First-principles data

r²SCAN+U+rVV10 predicts that YCu2Cl6 [P-1, triclinic] has a formation energy of -1.51 eV atom⁻¹.
r2SCAN meta-GGA predicts that Ti3Rh4Au [R-3m, rhombohedral] has a formation energy of -0.75 eV atom⁻¹.